Calculated properties

Sc3BAlN5 (space group Cm) by GGA-PBEsol => avg. NN distance at the B site (6 neighbors) 2.011 angstrom
Sc4BN5 (space group C2/m) by GGA-PBEsol => avg. NN distance at the B site (6 neighbors) 2.077 angstrom
Sc3Al2BN6 (space group C2/m) by GGA-PBEsol => avg. NN distance at the B site (6 neighbors) 2.078 angstrom
Zr6CB5 (space group C2/m) by GGA-PBEsol => avg. NN distance at the B site (6 neighbors) 2.430 angstrom
Sc5B2N7 (space group C2/m) by GGA-PBEsol => avg. NN distance at the B site (6 neighbors) 2.116 angstrom